Computed values

Q: What does r2SCAN + dilute-defect thermodynamics give for ZrSi (space group Cmcm) (0.2 at.% excess Zr) (remark: this method missed its lab check on diffusion in compounds; a lower path may exist)?
A: The Q$_{eff}$ for Zr interstitial-mediated diffusion, ∥ b, 300 °C (E$_{f}$ + E$_{m}$) is 7.83 eV.